First-principles data

r²SCAN gives C_i^0 in Mn6N (space group C2/m) (supercell of 28 atoms) a D(E) averaged from about 0.4 eV below to about 0.4 eV above EF of 1.102 states/eV per atom.